Calculations on a free-standing Hf0.5Zr0.5O2 slab (parent phase: polar orthorhombic Pca21, orientation: (010), cation layers: 6) (polarization along c, alternating Hf/Zr cation planes, biaxially strained by -3%, bare surfaces) with r²SCAN+rVV10 (remark: this method missed its lab check; it may have no barrier to the lower form; only metastable) yield a change from the bulk in the spacing between cation layers 2 and 3 (counted from the surface, mean of both faces) of 0.0 % and a change from the bulk in the spacing between cation layers 3 and 4 (counted from the surface, mean of both faces) of 0.1 %.